With PBEsol, we obtain for the [-12-10] step (for a miscut toward (0001)) on the (10-11) surface of Co (cobalt metal) in #194 ((10-12) vicinal slab, no reconstruction, step height 1 layer, terrace width 5.5 Å, short first interlayer spacing on the terrace, second-lowest-energy step-edge termination (PBEsol), minimum coordination number 7 at Co) a step relaxation energy per period (unrelaxed minus relaxed) of 61 meV, an additional missing neighbours per period along the step compared with the terraces (within 2.92 Å) of 1.44, a period along the step edge of 2.45 Å and a step height h of 1.87 Å.
Calculations on step B, running along a close-packed row and exposing a triangular microfacet, on the titanium-terminated (111) surface of TiN (titanium(III) nitride) in #225 (single-height unreconstructed steps separated by 8.6 Å terraces on (221), edge termination ranked second in stability by PBEsol at the centre of the chemical potential window, lowest coordination number 2 on Ti, 0.33 N atoms missing per period with respect to bulk and terraces) with PBEsol yield a step relaxation energy per period (unrelaxed minus relaxed) of 178 meV, an additional missing neighbours per period along the step compared with the terraces (within 2.53 Å) of 2, a period along the step edge of 2.98 Å and a step height h of 2.43 Å.